We ran revPBE on cubic LiFeF3 (lithium iron fluoride) (P213) and found that its largest spin moment on one atom is 3.682 μB.
We ran PBE on rhombohedral GeMnO3 (R3c) and found that its largest spin moment on one atom is 4.386 μB. Experiment gives GeMnO3 (orthorhombic, Pbca) an ordered moment of 4.27 μB (for Mn, 1.1 K, Mn II site).